| crystal | space group | system | method | remark | result |
|---|---|---|---|---|---|
| Ge | Fd-3m | Al on Ge's site at the extrinsic stacking fault on (111), charge -1 | HSE06 on r2SCAN geometries (VASP) | not checked against measurements | ΔE_seg (site adjacent to the fault plane, nearest position, negative = segregation favored) 0.005 eV; segregation energy at the lowest-energy site near the fault (negative = bound) 0.002 eV |
| amorphous InGaZnO4 generated with a cooling rate of 3 K/ps | - | H atom (neighbours In at 1.92 Å (which has 5 O), In at 1.99 Å (5 O); nearest O at 2.61 and 2.62 Å) at an O vacancy holding two H (charge +2; as one H on metal and a hydroxyl; the missing O was bonded to 3 In and 1 Zn; nearest metals In at 2.1 Å, In at 2.1 Å, In at 2.6 Å, Zn at 2.7 Å and Ga at 3.2 Å) | LAK on r2SCAN geometries | such values missed their lab check, which had only other elements; a learned potential made the glass | quadrupolar coupling C_Q(²H) 0.058 MHz; electric field gradient asymmetry parameter 0.12 |
| fluorine at the symmetric [-111] tilt boundary Σ7 (321) of fcc rhodium | - | substituting for Rh, 3.7 solute atoms per nm² | DFT-r2SCAN | the solute changed the boundary's structure | minimum F-Rh distance 2.10 angstrom; Q_Bader of solute F -0.68 e; grain boundary expansion relative to the clean boundary, measured along the boundary normal -0.03 angstrom |
| otherwise H-covered Si(110) | - | reaction SiH3CH3(g) → SiH3* + CH3* (dissociative adsorption) at two top atoms that surface each other across a trough (bare Si and bare Si), 1.25 nm² cell | transition-state theory on rev-vdW-DF2//r2SCAN+rVV10 | r2SCAN+rVV10 missed its lab check on barriers | common logarithm of the barrier-crossing frequency per free site, in s⁻¹, from the gas at 1 Torr and 400 °C -0.6; common logarithm of the barrier-crossing frequency per free site, in s⁻¹, from the gas at 1 Torr and 600 °C 0.0; common logarithm of the barrier-crossing frequency per free site, in s⁻¹, from the gas at 1 Torr and 800 °C 0.5; common logarithm of the barrier-crossing frequency per free site, in s⁻¹, from the gas at 1 Torr and 1000 °C 0.8; log10 of the rate constant in s⁻¹ from the adsorbed state at 400 °C 7.1; log10 of the rate constant in s⁻¹ from the adsorbed state at 600 °C 7.9 |
| an O vacancy near the interface of amorphous Al2O3 on bixbyite In2O3(001) | - | 4.7 Å into the bixbyite In2O3 from interface 1, total charge +1, reaction: H in the O vacancy → the vacancy + H on a nearby anion | r2SCAN + harmonic transition-state theory | one path at one site in one model; only H's modes are counted; no tunnelling; not checked against measurements | forward-rate isotope ratio, H over D, at T = 125 °C 1.6; forward-rate isotope ratio, H over D, at T = 400 °C 1.5; reverse-rate isotope ratio, H over D, at T = 125 °C 5.3; reverse-rate isotope ratio, H over D, at T = 400 °C 2.8 |
| SiF3/NiSi(111) with mixed Ni/Si termination | - | - | rev-vdW-DF2 | - | total net Bader charge summed over the adsorbate atoms -0.30 e; adsorption-induced work function change at a coverage of one adsorbate per 1.16 nm² 0.48 eV; largest harmonic frequency of the adsorbed species 900 cm^-1 |
| molybdenum (Mo) | Im-3m, no. 229 | Ti_Mo-C_i pair, 108-site supercell, 2.19 Å apart, sharing 4 host neighbours, C beside 5 Mo | PBEsol on rescaled r2SCAN geometries | not checked against measurements; the interaction reaches far, so further shells and periodic images may matter | binding energy E_b (positive values indicate an attractive interaction) 0.187 eV |
| a-GaZnO (Ga:Zn = 1:1) | - | 90 O atoms, defect-free, quenched sample 2 | HSE06 on r2SCAN geometries | such values missed their lab check; a learned potential made the glass | mean abs(C_Q) of O-17 over all sites 4.37 MHz; average magnitude of C_Q(¹⁷O) for the 59 O atoms bonded to 3 metals 5.10 MHz; average magnitude of C_Q(¹⁷O) for the 31 O atoms bonded to 4 metals 3.00 MHz |
| Co | P63/mmc | cleavage through a sheet of Mo on Co sites in the (0001) plane, 4.78 Mo per nm² or 1 per 4 primitive cells of the plane, neutral cell, cut between atomic planes 1.98 Å apart | DFT-PBEsol | - | energy per unit area to pull the two half-crystals rigidly apart by 0.25 Å 0.410 J/m^2; energy per unit area to pull the two half-crystals rigidly apart by 0.45 Å 1.072 J/m^2; energy per unit area to pull the two half-crystals rigidly apart by 0.55 Å 1.438 J/m^2; energy per unit area to pull the two half-crystals rigidly apart by 0.65 Å 1.802 J/m^2; energy per unit area to pull the two half-crystals rigidly apart by 0.9 Å 2.659 J/m^2; energy per unit area to pull the two half-crystals rigidly apart by 1.4 Å 3.928 J/m^2 |
| CH3C(CH3)O adsorbed on the Al-terminated (110) surface of γ-TiAl | - | - | rev-vdW-DF2 | this method missed its lab check | energy of adsorption (negative = exothermic) -1.57 eV; E_form (ref. CH4(g), H2O(g), H2(g)) 1.30 eV |
| missing oxygen atom near the interface of o-Hf0.5Zr0.5O2(100) on a-Al2O3 | - | 0.0 Å into the amorphous Al2O3 from interface 1, total charge +1, reaction: H in the O vacancy → the vacancy + H on a nearby anion | HISS | one path at one site in one model; not checked against measurements | forward reaction barrier 3.00 eV |
| monoclinic hafnium dioxide | - | interstitial Na (Na_{i}) | r2SCAN with HSE06 band edges | a lower state may be missing; a further charge may be stable | maximum stable charge state, q_max 1 e; lowest stable charge state 0.00 e |
| gas-phase electron-impact dissociative ionization e + SbOCl2 → SbCl2⁺ + O + 2e | - | - | B2GP-PLYP-D3(BJ)//ωB97X-D3(BJ) | not checked against measurements | thermodynamic energy threshold E_thr at 0 K 11.13 eV |
| gas-phase ligand exchange MoH2Cp2 + AlCl3 → MoHCp2Cl + AlHCl2 | - | - | ωB97X-D3(BJ) | - | bond length r(Mo–H) (reactant 1, reacting bond) 1.67 angstrom; Mo–H Mayer bond order in the first reactant (reacting bond) 0.84; Mo Hirshfeld charge (first reactant) 0.35 e; length of the reacting Al–Cl bond in the second reactant 2.07 angstrom; Mayer bond order (MBO) of the reactive Al–Cl bond in the second reactant 1.27; q(Al) (Hirshfeld, second reactant) 0.54 e |
| bare W(110) | - | reaction HfI4 → HfI3* + I* at a full inhibitor layer of ethanol (bound by EtOH → C2H5O* + ½ H2; 6.7 per nm²), less one molecule per cell,, 1.48 nm² cell, gas at 10 Pa | transition-state theory on optB88-vdW//r2SCAN+rVV10 | not checked against measurements; a lower path may exist; from a constrained structure, not a true saddle; the inhibitors move aside, over an unknown barrier; the reference layer relaxed to a lower form; the top may be a constrained point on the way into the layer; with estimated vibrations | Arrhenius E_a of the reaction from the adsorbed state at 250 °C 0.78 eV; log10 of the first-order rate constant for reaction of the adsorbed species, in s⁻¹, at 250 °C 5.4; log k_b (base 10, backward reaction, s⁻¹) at 250 °C 12.4; lg(r_f / s⁻¹) per site, reverse reaction excluded, T = 250 °C -3.3 |
| amorphous In-Ga-Zn oxide (In:Ga:Zn = 5:1:3) | - | In atom (bonded to 6 O; to 5 O without the defect; 2.71 Å from the defect) at an O vacancy holding two H (charge +2; as one H on metal and a hydroxyl; the missing O was bonded to 3 In and 1 Zn; nearest metals In at 2.0 Å, In at 2.5 Å, In at 2.6 Å, Zn at 2.6 Å and In at 3.6 Å) | HSE06 on r2SCAN geometries | such values missed their lab check, which had only other elements; a learned potential made the glass | nuclear quadrupole interaction constant C_Q(¹¹⁵In) 82 MHz |
| the gas-phase ion-pair formation e⁻ + SCl → S⁺ + Cl⁻ + e⁻ | - | - | r2SCAN-D4//ωB97X-D3(BJ) | not checked against measurements | thermodynamic energy threshold E_thr at 0 K 9.88 eV |
| a-InZnO (In:Zn = 1:5) | - | metal with a share of the trapped electrons at an O vacancy (charge 0) | DFT-r2SCAN | such values missed their lab check; a learned potential made the glass; some sites may ionize in a larger cell | average absolute value of e²qQ/h (C_Q) for ⁶⁷Zn at 9 such sites occupied by zinc 17.7 MHz; smallest absolute ⁶⁷Zn NQCC (C_Q) of 9 sites with Zn in that position 9.3 MHz; largest absolute ⁶⁷Zn NQCC (C_Q) of 9 sites with Zn in that position 41.1 MHz; ⁶⁷Zn NQCC (C_Q) magnitude scatter (1σ, N = 9 Zn sites) 9.4 MHz |
| one added water molecule (whole or as two hydroxyls) in amorphous Ga-Zn oxide (Ga:Zn = 1:5) | - | at a site beside a void where it rests at charge 0 as two hydroxyls, with O bonded to Ga at 1.89 Å, Zn at 1.98 Å, and O bonded to Zn at 1.95 Å, Zn at 2.02 Å, Zn at 2.11 Å, Fermi level at the conduction band minimum, against water vapour | DFT-r2SCAN | a learned potential made the glass; not checked against measurements, and a related check on crystals missed; without dispersion; one site in one model | E^f (q = 0) -1.97 eV |
| GSF configuration at 50% of the 1/6[11-2] slip vector on (111) in a chemically disordered fcc Cu0.917Pd0.083 alloy | - | without segregation | DFT-r2SCAN | rough | dilation normal to the fault plane 0.06 angstrom |
| hafnium disilicide (HfSi2) | Cmcm, no. 63 | native Si interstitial (Si_{i}), in an open site, not as a dumbbell, lowest such form found | PBEsol + dilute-defect thermodynamics with r2SCAN vibrations | not checked against measurements | log10 of the equilibrium defect site fraction (per lattice site) at 400 °C, on-stoichiometry -24.1; log10 of the equilibrium defect concentration per lattice site at 400 °C with 0.2 at.% excess Hf -28.5; log10 of the equilibrium defect concentration per lattice site at 400 °C with 0.2 at.% excess Si -21.9 |
| adsorbed iridium cluster of 3 atoms on clean TaC(100) | - | lowest heaped or upright form | r2SCAN+rVV10 | - | minimum intra-cluster Ir-Ir bond length 2.39 angstrom; min. distance to a surface carbon atom 1.93 angstrom; net atomic charge summed over the cluster, Bader method -1.23 e; cluster net spin magnetic moment from Hirshfeld analysis 0.0 μ_B; adhesion energy of the cluster to the support, without cluster relaxation energy (positive = attractive) 10.34 eV |
| free-standing ZrO2 slab (parent phase: tetragonal P42/nmc, orientation: (101), cation layers: 5) | - | indexed on a 3.6 × 3.6 × 5.2 Å cell, at +1.5% biaxial strain, bare | r2SCAN+rVV10 | not checked against measurements; it may have no barrier to the lower form; only metastable | effective coordination number (ECoN) of cation layer 1, counted from the surface (average of the two surfaces) 5.5; effective coordination number (ECoN) of cation layer 2, counted from the surface (average of the two surfaces) 6.6; effective coordination number (ECoN) of cation layer 3, counted from the surface (average of the two surfaces) 6.6 |
| Ti(cyclo[CCHCHCHCHCH])(C6H6) adsorbed on Si-terminated TiSi(210) (axes b < c < a) | - | - | rev-vdW-DF2 | - | total net Bader charge summed over the adsorbate atoms -0.71 e; adsorption-induced work function change at a coverage of one adsorbate per 1.95 nm² -0.64 eV; largest harmonic frequency of the adsorbed species 3124 cm^-1 |